rev-vdW-DF2 run on surface reaction CCH2CH2CHCCH2CHC(ads) + O(ads) → CCH2CH2CCCH2CHC(ads) + OH(ads) on Ir(211) (remark: not checked against measurements) finished: reaction energy (each species adsorbed separately) = -0.34 eV
rev-vdW-DF2 run on SiH3SiH2SiH2(a) → SiH2SiH2(a) + SiH3(a) at the Si-terminated MoSi2(112) surface, tetragonal polymorph finished: Si-Si distance in the transition state (breaking bond) = 2.60 Å, magnitude of the transition state's imaginary frequency (rigid slab) = 168 cm-1, net Bader charge on the adsorbate in the transition state = 0.04 e, zero-point correction to the forward barrier = -0.03 eV
PBEsol ΔSCF on r2SCAN geometries run on hexagonal lanthanum(III) oxide (P-3m1, no. 164), Sb_La defect, charge 0, atom: O with 1 Sb at 2.05 Å and 3 La at 2.43 Å, 2.1 Å from the defect (remark: such values missed their lab check) finished: core-level O 1s binding-energy shift (relative to the same site in the perfect crystal) = 0.52 eV, core-level O 1s binding-energy shift (relative to the mean over O's sites in the perfect crystal) = 0.65 eV
scalar-relativistic MP2 run on an isolated pair of neutral Rb and Rh atoms, lowest electronic state found, relative to the separate atoms (remark: not checked against measurements) finished: interaction energy (1 Å apart) = 186.0 eV, interaction energy (1.1 Å apart) = 114.2 eV, interaction energy (1.2 Å apart) = 70.65 eV, interaction energy (1.3 Å apart) = 43.56 eV, interaction energy (1.4 Å apart) = 26.34 eV
HSE run on indium gallium zinc oxide (P2/m, no. 10), Ir_Ga defect, Ga and Zn ordered in rows, charge +1, spin 1/2, about Cs symmetry, nucleus: O with 1 Ga at 1.89 Å, 1 Ir at 1.94 Å and 1 Zn at 2.06 Å, 1.94 Å from the atom with the most spin, mean of 2 alike finished: principal ¹⁷O hyperfine value (smallest in size) = -28.2 MHz, principal ¹⁷O hyperfine value (middle in size) = -32.5 MHz, principal ¹⁷O hyperfine value (largest in size) = -74.5 MHz, core-polarization part of the isotropic ¹⁷O hyperfine coupling = 9.65 MHz
GGA-PBEsol run on C interstitial in the (131) twin boundary of TiSi2 with the C54 structure, areal solute density 1/0.73 nm⁻², indices referred to a cell with a < b < c (remark: not checked against measurements) finished: Rice-Wang change in the work of separation per solute atom (negative if embrittling) (solute left where the cleavage finds it) = 0.22 eV
HSE06 on r2SCAN geometries run on amorphous indium gallium zinc oxide with an atomic ratio of In:Ga:Zn = 4:1:1, In atom (bonded to 6 O; 3.27 Å from the defect) at interstitial H (charge -1; as H on metal; nearest metals In at 1.8 Å, In at 1.9 Å, Zn at 3.1 Å, In at 3.3 Å and Ga at 3.3 Å) (remark: such values missed their lab check, which had only other elements; a learned potential made the glass; usually not the lowest form at this charge) finished: quadrupole coupling C_Q of ¹¹⁵In = -122 MHz
r2SCAN+rVV10 run on clean Mo(110), surface Mo atom (bonded to H and 10 Mo, and to Ge of the adsorbate; level with the adsorbate-free surface's top heavy atom; one of 3 alike) beside reacted GeH4 (split into GeH (on Mo) and 3 × H (on Mo)), coverage = 0.89/nm2 (remark: other products may be lower) finished: bond length Mo-H = 1.98 Å, shortest bond length Mo-Mo = 2.68 Å, longest bond length Mo-Mo = 3.28 Å, bond length Mo-Ge (to the adsorbate) = 2.50 Å
GGA-PBEsol run on Sc-doped wurtzite GaN with Sc on 25% of cation sites, (0001) thin film under -2% biaxial strain, one quasirandom Ga36Sc12N48 supercell, monodomain state (remark: the same calculation in r2SCAN+rVV10 missed its lab check) finished: piezoelectric constant d33,f of a clamped film (along its normal) = 3.07 pm/V
r2SCAN-D4//PBE0-D3(BJ) run on gas-phase reaction Al(EtCp)Cl2 → AlHCl2 + cyclo[C(CHCH3)CHCHCHCH] (remark: not checked against measurements) finished: reaction enthalpy at 298 K = 191.1 kJ/mol
r2SCAN+rVV10 run on hexafluoroacetylacetone (enol) adsorbed on bare W(110), adsorbed without dissociation, 0.88/nm² finished: net Bader charge on the adsorbate = -1.67 e, work function change on adsorption = -0.02 eV
RPBE-D3(0) on r2SCAN+rVV10 geometries run on one Ne atom on free-standing pristine monolayer 1T-HfS2 (remark: r2SCAN+rVV10 missed its lab check on the few such cases measured) finished: adsorption energy (in its physisorption well, negative if bound) = -0.038 eV